With transition-state theory on optB88-vdW//r2SCAN+rVV10, we obtain for the reaction RuO4 → RuO2* + O* + O* on bare TiC(100) (1.21 nm² cell, gas at 10 Pa) (remark: r2SCAN+rVV10 missed its lab check on sticking probabilities; a structure isn't fully relaxed; its electronic state is in doubt; the path was followed in a higher electronic state) a log10 of the first-order rate constant for reaction of the adsorbed species, in s⁻¹, at 250 °C of 3.3.
Calculations on the reaction Ru(EtCp)2 → C14H17Ru* + H* (by C-H scission; Ru(EtCp)2 = bis(ethylcyclopentadienyl)ruthenium) at a full inhibitor layer of thiophene (bound by thiophene → C4H3S* + ½ H2; 4.7 per nm²) on bare Cu(111) surface (1.48 nm² cell) with r2SCAN+rVV10 (remark: an unconfirmed saddle; the inhibitors move aside, over an unknown barrier) yield a C–H distance of the forming or breaking bond in the activated complex of 1.87 Å, a H–Cu distance of the forming or breaking bond in the activated complex of 1.61 Å and a C–Cu distance of the forming or breaking bond in the activated complex of 2.22 Å.
Calculations on the reaction Ru(EtCp)(dmpd) → C14H19Ru* + H* (by C-H scission, on the surface's metal atoms; Ru(EtCp)(dmpd) = (2,4-dimethylpentadienyl)(ethylcyclopentadienyl)ruthenium) on bare cubic TaN(100), distorted (1.54 nm² cell) with rev-vdW-DF2//r2SCAN+rVV10 (remark: r2SCAN+rVV10 missed its lab check on barriers; a higher saddle may lie on the way; a structure isn't fully relaxed; its electronic state is in doubt; other bonds change too; the ideal slab's distortion is peculiar to this cell) yield an energy of the transition state with respect to the separated reactants of -1.29 eV.
With HSE06-D3(BJ)//r2SCAN+rVV10, we obtain for the reaction N-H* + Ru(PhEt)(Et-chd) → N-Ru(PhEt)(Et-chd·H)* (Ru(PhEt)(Et-chd) = (1-ethyl-1,4-cyclohexadiene)(ethylbenzene)ruthenium) on amorphous Si2N2O (1.7 NH2/nm², 3.4 OH/nm², 3.4 NH/nm²) (1.18 nm² cell) (remark: r2SCAN+rVV10 missed its lab check on barriers; a lower path may exist; its edge-sharing tetrahedra may be unusually reactive; one patch of a glass that a learned potential made; the slab has a lower form) an Ea from the adsorbed state of 1.87 eV and an energy of the transition state with respect to the separated reactants of 0.79 eV.
With transition-state theory on rev-vdW-DF2//r2SCAN+rVV10, we obtain for the reaction [C5H7O2]* + MoCl5 → Cl* + [C5H7O2]MoCl4* at a full inhibitor layer of acetylacetone (enol) (bound by Hacac + OH* → C5H7O2* + H2O; 2.5 per nm²) on disordered RuO2 adlayer on Ru(0001) with surface OH coverage of 3.8 per nm² (model of native RuOx on Ru) (1.57 nm² cell, gas at 10 Pa) (remark: not checked against measurements; from a constrained structure, not a true saddle; its electronic state is in doubt; one patch of a glass that a learned potential made; the top may be a constrained point on the way into the layer; with estimated vibrations) a log10 of the first-order rate constant for reaction of the adsorbed species, in s⁻¹, at 400 °C of -3.2.
With r2SCAN+rVV10, we obtain for the reaction Hf(NMe2)4 → HfC8H24N4(H)* (in which the surface's O-H bond parts, with what it took from the surface in brackets; Hf(NMe2)4 = tetrakis(dimethylamido)hafnium) at a full inhibitor layer of 1-hexyne (bound by BuCCH + OH* → C6H9* + H2O; 5.0 per nm²) on amorphous HfO2 with 6.7 OH per 100 Å² of surface (1.19 nm² cell) (remark: not checked against measurements; a product has no bond to the surface, and might desorb; one patch of a glass that a learned potential made; the inhibitors move aside, over an unknown barrier) a reaction energy from the separated reactants to the adsorbed products of 1.87 eV.
With optB88-vdW//r2SCAN+rVV10, we obtain for the reaction Ru(dmbd)(CO)3 → Ru(dmbd)(CO)2* + CO (Ru(dmbd)(CO)3 = tricarbonyl(2,3-dimethylbutadiene)ruthenium) on non-crystalline Si3N4 with areal densities of 4.3 F and 4.3 NH per square nanometre (1.16 nm² cell) (remark: not checked against measurements; its edge-sharing tetrahedra may be unusually reactive; one patch of a glass that a learned potential made; the slab has a lower form) a net reaction energy with reactants and products at infinite separation of 0.57 eV.
With rev-vdW-DF2//r2SCAN+rVV10, we obtain for the reaction Si-H* + Ru(tmm)(CO)3 → Si-Ru(CO)3(tmm·H)* (Ru(tmm)(CO)3 = tricarbonyl(trimethylenemethane)ruthenium) at a full inhibitor layer of (dimethylamino)trimethylsilane (bound by SiMe3(NMe2) + H* → SiC3H9* + C2H7N; 3.4 per nm²) on Si(100)-(2×1) with one Si–OH and one Si–H per dimer and all Si–OH sites along the same edge of the row (1.18 nm² cell) (remark: not checked against measurements; a surface atom is drawn up, over an unknown barrier; an electron may have moved between the precursor and the surface; from a constrained structure, not a true saddle; its electronic state is in doubt; other bonds change too) an energy of the transition state with respect to the separated reactants of 5.64 eV, an Ea from the adsorbed state of 5.98 eV and a ΔE‡ shift of the TS level by the inhibitor (inhibited − uninhibited, best site on each) of 4.53 eV.
Calculations on the reaction HfCp(NMe2)3 → C11H22HfN3* + H* (by C-H scission; HfCp(NMe2)3 = (cyclopentadienyl)tris(dimethylamido)hafnium) at a full inhibitor layer of octylphosphonic acid (bound by OctPO3H2 → PC8H18O3* + ½ H2; 5.7 per nm²), less one molecule per cell, on bare Ru(0001) (1.57 nm² cell, gas at 10 Pa) with transition-state theory on r2SCAN+rVV10 (remark: not checked against measurements; from a constrained structure, not a true saddle; the final products' energy is unknown; the inhibitors move aside, over an unknown barrier; the reference layer relaxed to a lower form; with estimated vibrations) yield a log10(r_net / s⁻¹) per site at 150 °C, competing reactions neglected of -77.3, a log10(r_net / s⁻¹) per site at 250 °C, competing reactions neglected of -63.9 and a log10(r_net / s⁻¹) per site at 350 °C, competing reactions neglected of -54.7.
Calculations on the reaction [C8H17O3P]H* + Hf(NMe2)4 → [C8H17O3P]Hf(NMe2)3* + HNMe2 (Hf(NMe2)4 = tetrakis(dimethylamido)hafnium) at a full inhibitor layer of octylphosphonic acid (bound by OctPO3H2 + OH* → PC8H18O3* + H2O; 4.1 per nm²), less one molecule per cell, on amorphous SiO2 with 4.1 OH per 100 Å² of surface (1.45 nm² cell) with rev-vdW-DF2//r2SCAN+rVV10 (remark: not checked against measurements; one patch of a glass that a learned potential made; the reference layer relaxed to a lower form; the slab has a lower form) yield a reaction energy from the separated reactants to the adsorbed products of -1.12 eV.
Calculations on the reaction Mo(cht)(CO)3 → Mo(cht)(CO)2* + CO* (Mo(cht)(CO)3 = tricarbonyl(cycloheptatriene)molybdenum) at a full inhibitor layer of aniline (bound by aniline → C6H6N* + ½ H2; 2.6 per nm²) on bare Mo(110) surface (1.54 nm² cell) with r2SCAN+rVV10 yield a smaller reactive Mo-C separation at the transition state of 2.16 Å and a larger reactive Mo-C separation at the transition state of 3.12 Å.
With transition-state theory on optB88-vdW//r2SCAN+rVV10, we obtain for the reaction O-H* + HfCl4 → O-HfCl3* + HCl at a full inhibitor layer of (dimethylamino)trimethylsilane (bound by SiMe3(NMe2) + H* → SiC3H9* + C2H7N; 2.8 per nm²) on hydroxylated wurtzite ZnO(0001) (5.6 bridging OH/nm²) (1.44 nm² cell, gas at 10 Pa) (remark: not checked against measurements; a surface atom is drawn up, over an unknown barrier; from a constrained structure, not a true saddle; other bonds change too; the polar slab has an unscreened field; the top may be a constrained point on the way into the layer; with estimated vibrations) a log10 of the first-order rate constant for reaction of the adsorbed species, in s⁻¹, at 250 °C of 5.0.
Calculations on the reaction MoO2Cl2 → MoO2Cl* + Cl* at a full inhibitor layer of (dimethylamino)trimethylsilane (bound by SiMe3(NMe2) → SiC3H9* + C2H6N*; 1.2 per nm²), less one molecule per cell, on W(110) with a (2×1) overlayer of 0.5 ML O in threefold hollow sites (1.70 nm² cell) with rev-vdW-DF2//r2SCAN+rVV10 (remark: not checked against measurements) yield a reaction energy from the separated reactants to the adsorbed products of -2.27 eV.
With optB88-vdW//r2SCAN+rVV10, we obtain for the reaction RuEt(CO)2* + H2 → RuH(CO)2* + C2H6 on Cu2O(100) with 5.6 bridging OH per nm² (a model of copper's native oxide), carrying the product of O-H* + RuCpEt(CO)2 → O-RuEt(CO)2* + CpH (1.43 nm² cell) (remark: not checked against measurements; its electronic state is in doubt; the path was followed in a higher electronic state; the precursor's own reaction is doubtful) a reaction energy from the separated reactants to the adsorbed products of 0.29 eV and a desorption energy E_des of the gas-phase product of 0.37 eV.
Calculations on the reaction [C2H5S]* + Ru(EtCp)2 → EtCp* + [C2H5S]Ru(EtCp) (Ru(EtCp)2 = bis(ethylcyclopentadienyl)ruthenium) at a full inhibitor layer of ethanethiol (bound by EtSH → C2H5S* + ½ H2; 5.0 per nm²) on clean TiN(100) surface (1.78 nm² cell) with optB88-vdW//r2SCAN+rVV10 (remark: not checked against measurements; other bonds change too) yield a net reaction energy with reactants and products at infinite separation of 3.52 eV.
With transition-state theory on r2SCAN+rVV10, we obtain for MoCl5 adsorbed on a full inhibitor layer of (dimethylamino)trimethylsilane (bound by SiMe3(NMe2) → SiC4H12N* + CH3*; 1.1 per nm²) on bare W-terminated WC(0001) (0.88 nm² cell) (remark: not checked against measurements; with estimated vibrations) an Arrhenius activation energy of molecular desorption at 400 °C of 4.02 eV, a base-10 logarithm of the Arrhenius A factor for non-dissociative desorption in s⁻¹ at 400 °C of 19.0, a log10 k_des (k_des in s⁻¹) for desorption of the intact molecule at 250 °C of -19.7, a log10 k_des (k_des in s⁻¹) for desorption of the intact molecule at 400 °C of -11.1 and a log10 k_des (k_des in s⁻¹) for desorption of the intact molecule at 550 °C of -5.6.